According to r²SCAN on HSE06 geometries, a chlorine atom occupying a carbon lattice site (Cl_C) in 3C-SiC [F-43m] (3C polytype, charge +2, spin 1/2, about Td symmetry, nucleus: C with 4 Si at 1.86 to 1.89 Å, 4.49 Å from the atom with the most spin, mean of 12 alike) (remark: the cell is far too small for this state) has an integrated spin magnetization in the atom's Voronoi volume of 0.003 electrons.
At the TASK level, H_i near the Al2O3/Al0.25Ga0.75N(0001) interface (1.4 Å into the amorphous Al2O3 from interface 1, the Ga face, (0001), of Al0.25Ga0.75N against Al2O3, bonded to 1 H at charge +1, bonded to 1 Al + 1 Ga at charge -1) (remark: one site in one model; the defect moves or rebonds away from this site; its depth differs with its charge; the same calculation in HSE06 missed its lab check) shows an effective correlation energy U_eff at charge state 0 of -0.56 eV.
According to ωB97M-V//r²SCAN+rVV10, an inhibitor layer of trimethoxy(propyl)silane (bound by Si(nPr)(OMe)3 + H* → SiC5H13O2* + CH4O) on OH- and NH-terminated β-Si3N4(0001) (6.0 OH/nm², 6.0 NH/nm²) (slab cell with a surface area of 1.50 nm²) (remark: r2SCAN+rVV10 missed its lab check on layers' densities and losses; the slab has a lower form; this layer may not form) has a number of molecules per unit area at saturation (until sites run out or further molecules gain over 0.5 eV less than the first) of 2.0 molecules per nm².
According to HSE06 on r²SCAN geometries, an O vacancy (charge +1; the missing O was bonded to 1 In and 2 Zn; nearest metals Zn at 1.7 Å, In at 1.9 Å, Zn at 2.3 Å, In at 3.3 Å and Zn at 3.3 Å) in a-InGaZnO4 model prepared by cooling at 270 K/ps (remark: not checked against measurements; a learned potential made the glass; it may ionize in a larger cell; this form is never the stable one in HSE06) has a square root of the second central moment of the full EPR spectrum due to In, Ga and H hyperfine interactions of 436.7 mT, a residual In, Ga and H hyperfine-induced ESR width without the dominant nucleus (SD of the full spectrum about its centre) of 15.7 mT and a fractional spin participation ratio in a supercell of approximately 170 atoms of 0.034.
According to B2GP-PLYP-D3(BJ)//ωB97X-D3(BJ), the gas-phase dissociative ionization e⁻ + BCpCl2 → BCl2 + Cp⁺ + 2 e⁻ (remark: not checked against measurements) has a thermochemical threshold at 0 K of 11.83 eV.
According to DFT-PBEsol, niobium nitride (NbN) [Fm-3m] (under [100] uniaxial tensile stress) (remark: in r2SCAN the structure is unstable, or nearly so, even before it's strained) has a σ_true at 1% tensile strain of 6.45 GPa, a σ_true at 2.5% tensile strain of 14.2 GPa, a σ_true at 5% tensile strain of 23.3 GPa, a σ_true at 7.5% tensile strain of 28.3 GPa, a σ_true at 10% tensile strain of 31.1 GPa and a σ_true at 12.5% tensile strain of 31.9 GPa.
According to ωB97M-V//ωB97X-D3(BJ), the gas-phase electron–IrO2Br2 collision process yielding the IrO2Br⁺ fragment ion, a neutral Br atom and 2 free electrons (remark: not checked against measurements) has a thermochemical threshold at 0 K of 11.08 eV.
According to r²SCAN-D4//ωB97X-D3(BJ), the gas-phase dissociation TeH(NMe2) → TeH + NMe2 (remark: not checked against measurements) has a ΔE_diss(0 K) of 1.44 eV.